Li3MoO3F3 (R3, no. 146), (0001) plane strained biaxially by -2% / DD-PBE0 / theoretical band gap: 7.29 eV
CoN (F-43m, no. 216), -1.5% strain applied along the [110] axis / PBEsol / lowest optical phonon at the zone centre (negative if imaginary): 636.2 cm⁻¹
Cd5Zn (P-6m2) / HSE06 / lowest optical phonon at the zone centre (negative if imaginary): 27.73 cm⁻¹
ZrTiSb (P4/nmm, no. 129) / PBEsol / bulk modulus: 128 GPa
Ca3GeS4 (Pmm2, no. 25) / PET-OMat-S (machine-learned potential) (remark: without LO-TO splitting) / highest zone-center phonon: 268 cm⁻¹
Sc2CuIn (P4/mmm, no. 123) / BLYP / lowest optical phonon at the zone centre (negative if imaginary): 87.96 cm⁻¹
CrRh (P4/mmm, no. 123) / r2SCAN / formation energy: 0.10 eV per atom
AgCuF6 (R-3) / HISS / volume: 12.7 Å³ per atom
Ti5TaAl2C4 (P-3m1, no. 164) / PBEsol / elastic constant C33: 297.8 GPa / elastic constant C44: 134.2 GPa / Poisson's ratio (Hill average): 0.200 / longitudinal speed of sound in a polycrystal: 7.780 km/s / transverse speed of sound in a polycrystal: 4.767 km/s / elastic Debye temperature: 673.5 K
Mg4HgS2Se3 (R3m), +3.6% shear strain between [11-20] and [0001] / PBEsol / energy relative to the unstrained cell: 1.405 meV/atom / shear stress: 0.496 GPa
YLu3O8 (Cm) / LDA (remark: doubtful: it includes the strain energy of another functional's geometry) / formation energy: -3.37 eV per atom
SrMg2Sb2O8 (R-3, no. 148), fixed SrMg2P2O8 cell / HSE06 / theoretical smallest direct gap: 4.256 eV
Cs2KMoBrF5 (I4mm, no. 107), +3% biaxial strain in (001), no Poisson relaxation / HSE06 / lowest optical phonon at the zone centre (negative if imaginary): 47.66 cm⁻¹
PtAg2Au (P4/mmm, no. 123) / PBEsol (remark: doubtful: the cell and its end members may not have kept one structure) / energy of mixing from PtAg3 and PtAu3 in the Pm-3m structure: -34.77 meV/atom
Cd2SnSiP4 (I-4, no. 82) / r2SCAN / static dielectric constant: 12.9
Al3NbO7 (Cmcm, no. 63) / SevenNet-l3i5 (machine-learned potential) / lowest optical phonon at the zone centre (negative if imaginary): -225.6 cm⁻¹